Compound & Symmetry & System & Functional & Remark & Barrier to splitting adsorbed H2S in RPBE [eV] & Transition-state energy for splitting H2S in RPBE [eV] & Energy of H2S's fragments side by side in RPBE [eV] \\
\hline
NiCu3 & Pm-3m & (111) surface & RPBE & on (111), nearest to Ni & 0.20 & -0.13 & -0.88 \\